Computed values

When Pb-doped BaTiO3 perovskite (4 Pb replacing Ba per 8 f.u.) (quasi-random site occupation (one cell), zero-stress geometry) is calculated with HSE06 on r2SCAN+rVV10 geometries (remark: not checked against measurements), the ΔE vs. 0.5 BaTiO3 (perovskite) + 0.5 PbTiO3 (perovskite) is 22.4 meV per formula unit.